r2SCAN50 run on tetragonal C24H20Si [P-42_1c, tetragonal], -1% biaxial strain in the (110) plane (remark: doubtful: the cell may not be fully relaxed) finished: theoretical band gap = 7.51 eV
DFT-HSE06 run on trigonal BaRhSO6 [P312, trigonal] (remark: doubtful: the cells may differ in a second way, such as a distortion that only some of them made, so their differences needn't come from the stated change) finished: theoretical band gap = 0.00 eV